crystal	case	method	remark	result
N<sub>2</sub>H<sub>4</sub>(ad) → NH<sub>2</sub>NH(ad) + H(ad) on Cp/Ir(111) (Cp precoverage 1.9 × 10¹⁴ cm⁻²)	1.61 nm² of surface per periodic cell	optB88-vdW//rev-vdW-DF2	the same calculation in rev-vdW-DF2 missed its lab check on clean surfaces' barriers; the layer has a lower arrangement that the search missed; any barrier to entering the layer is left out	E<sub>TS</sub> relative to the gas-phase reactant -0.51 eV
reaction MoH2(EtCp)2* → MoH2(cyclo[C(CHCH3)CHCHCHCH])(EtCp)* + H* on Mo(110) precovered with 9.1 H per nm²	1.75 nm² of surface per periodic cell	r²SCAN+rVV10//rev-vdW-DF2	the same calculation in rev-vdW-DF2 missed its lab check on clean surfaces' barriers	E<sub>TS</sub> relative to the gas-phase reactant -4.21 eV; ΔE<sub>a</sub>,app (covered − clean), with gas-phase reference states 0.71 eV
surface reaction CO(ad) → C(ad) + O(ad) on Rh(211) with coadsorbed carbon at 5.6 atoms/nm²	1.07 nm² of surface per periodic cell	RPBE//rev-vdW-DF2	the layer has a lower arrangement that the search missed; the layer rearranges into a lower form than its reference	E<sub>TS</sub> relative to the gas-phase reactant 1.25 eV; ΔE<sub>a</sub>,app (covered − clean), with gas-phase reference states 0.94 eV
SiCl<sub>3</sub>F(ads) → SiCl<sub>3</sub>(ads) + F(ads) on C54-TiSi<sub>2</sub>(131) (Si/Ti termination, a < b < c)	-	RPBE//rev-vdW-DF2	the path may rise further; only an estimate, as no saddle converged; further bonds break past the saddle	E<sub>TS</sub> relative to the gas-phase reactant 0.26 eV